First-principles data

Within PBEsol, ZrO2 (polar orthorhombic Pca2₁) doped with In on 6.25% of the cation sublattice and charge-balanced by vacancies on 1.56% of O sites ((001) film with εxx = εyy = -2% in the film plane, one quasirandom Zr30In2O63 supercell, monodomain, index 1 for the long axis, index 3 for the polarization direction relative to fluorite) (remark: not checked against measurements) is found to have a C44 of 79 GPa, a C55 of 85 GPa and a C66 of 122 GPa.
Hf0.5Zr0.5O2 (polar orthorhombic Pca2₁) doped with La on 18.8% of the cation sublattice and charge-balanced by vacancies on 4.69% of O sites (stress-free, one Hf13Zr13La6O61 SQS, monodomain, 1 = long axis, 3 = polarization direction with fluorite as the nonpolar reference) was studied in HSE06 (remark: not checked against measurements; the polar phase is strongly distorted), where its C44 equals 73 GPa, its C55 equals 60 GPa and its C66 equals 76 GPa.
Within r2SCAN, HfO2 (polar orthorhombic Pca2₁) doped with Er on 6.25% of the cation sublattice and charge-balanced by vacancies on 1.56% of O sites ((111) film with εxx = εyy = -2% in the film plane, one quasirandom Hf30Er2O63 supercell, monodomain, index 1 for the long axis, index 3 for the polarization direction relative to fluorite) (remark: not checked against measurements) is found to have a C44 of 92 GPa, a C55 of 89 GPa and a C66 of 129 GPa.
Within PBEsol, polar orthorhombic (Pca21) ZrO2 with Ba on 3.12% of the cation sites and compensating vacancies on 1.56% of the O sites ((001) film at -3% biaxial strain, one quasi-random Zr31BaO63 cell, single domain, axis 1 the long one and 3 along the polarization as counted from fluorite) (remark: not checked against measurements) is found to have a C44 of 83 GPa, a C55 of 91 GPa and a C66 of 131 GPa.
HfO2 (polar orthorhombic Pca2₁) doped with Sc on 6.25% of the cation sublattice and charge-balanced by vacancies on 1.56% of O sites ((111) film with εxx = εyy = 0% in the film plane, one quasirandom Hf30Sc2O63 supercell, monodomain, index 1 for the long axis, index 3 for the polarization direction relative to fluorite) was studied in LDA (remark: not checked against measurements), where its C44 equals 89 GPa, its C55 equals 93 GPa and its C66 equals 131 GPa.
Within LDA, the polar Pca2₁ phase of HfO2 with 12.5 cat.% In and 12.5 cat.% Nb (stress-free, one Hf24In4Nb4O64 SQS, monodomain, 1 = long axis, 3 = polarization direction with fluorite as the nonpolar reference) (remark: not checked against measurements) is found to have a C44 of 89 GPa, a C55 of 90 GPa and a C66 of 130 GPa.
HfO2 (polar orthorhombic Pca2₁) doped with Ca on 3.12% of the cation sublattice and charge-balanced by vacancies on 1.56% of O sites (stress-free, one Hf31CaO63 SQS, monodomain, 1 = long axis, 3 = polarization direction with fluorite as the nonpolar reference) was studied in PBEsol (remark: not checked against measurements), where its C44 equals 86 GPa, its C55 equals 84 GPa and its C66 equals 121 GPa.
Within LDA, polar orthorhombic (Pca21) Hf0.5Zr0.5O2 with Y on 6.25% of the cation sites and Ta on 6.25% of the cation sites (stress-free, one quasi-random Hf14Zr14Y2Ta2O64 cell, single domain, axis 1 the long one and 3 along the polarization as counted from fluorite) (remark: not checked against measurements) is found to have a C44 of 89 GPa, a C55 of 95 GPa and a C66 of 134 GPa.
ZrO2 (polar orthorhombic Pca2₁) doped with Sr on 3.12% of the cation sublattice and charge-balanced by vacancies on 1.56% of O sites ((001) film with εxx = εyy = +3% in the film plane, one quasirandom Zr31SrO63 supercell, monodomain, index 1 for the long axis, index 3 for the polarization direction relative to fluorite) was studied in r2SCAN+rVV10 (remark: not checked against measurements), where its C44 equals 73 GPa, its C55 equals 41 GPa and its C66 equals 76 GPa.
polar orthorhombic (Pca21) Hf0.5Zr0.5O2 with Se on 3.12% of the anion sites (stress-free, one Hf16Zr16O62Se2 SQS, monodomain, 1 = long axis, 3 = polarization direction with fluorite as the nonpolar reference) was studied in PBEsol (remark: not checked against measurements), where its C44 equals 52 GPa, its C55 equals 84 GPa and its C66 equals 120 GPa.
polar orthorhombic HfO2 (space group Pca2₁) ((011) film, -3% biaxial strain, single domain, axis 1 = long axis, axis 3 ∥ P (fluorite reference)) was studied in r2SCAN+rVV10 (remark: not checked against measurements), where its C44 equals 96 GPa, its C55 equals 112 GPa and its C66 equals 159 GPa.
ZrO2:Ce (Pca2₁, Ce on 6.25% of cation sites) ((001) film with εxx = εyy = -2% in the film plane, one quasirandom Zr30Ce2O64 supercell, monodomain, index 1 for the long axis, index 3 for the polarization direction relative to fluorite) was studied in r2SCAN (remark: not checked against measurements), where its C44 equals 87 GPa, its C55 equals 91 GPa and its C66 equals 134 GPa.
the polar Pca2₁ phase of ZrO2 with 6.25 cat.% Ga and 6.25 cat.% Ta (stress-free, one Zr28Ga2Ta2O64 SQS, monodomain, 1 = long axis, 3 = polarization direction with fluorite as the nonpolar reference) was studied in r2SCAN (remark: not checked against measurements), where its C44 equals 78 GPa, its C55 equals 66 GPa and its C66 equals 104 GPa.
Within r2SCAN+rVV10, ZrO2 (polar orthorhombic Pca2₁) doped with Be on 3.12% of the cation sublattice and charge-balanced by vacancies on 1.56% of O sites ((111) film with εxx = εyy = 0% in the film plane, one quasirandom Zr31BeO63 supercell, monodomain, index 1 for the long axis, index 3 for the polarization direction relative to fluorite) (remark: not checked against measurements) is found to have a C44 of 82 GPa, a C55 of 78 GPa and a C66 of 114 GPa.
Within r2SCAN, HfO2 (polar orthorhombic Pca2₁) doped with Sc on 12.5% of the cation sublattice and charge-balanced by vacancies on 3.12% of O sites ((111) film with εxx = εyy = 0% in the film plane, one quasirandom Hf28Sc4O62 supercell, monodomain, index 1 for the long axis, index 3 for the polarization direction relative to fluorite) (remark: not checked against measurements) is found to have a C44 of 80 GPa, a C55 of 73 GPa and a C66 of 110 GPa.
Within r2SCAN, Hf0.25Zr0.75O2:Ge (Pca2₁, Ge on 6.25% of cation sites) (stress-free, one Zr23Hf7Ge2O64 SQS, monodomain, 1 = long axis, 3 = polarization direction with fluorite as the nonpolar reference) (remark: not checked against measurements) is found to have a C44 of 78 GPa, a C55 of 55 GPa and a C66 of 96 GPa.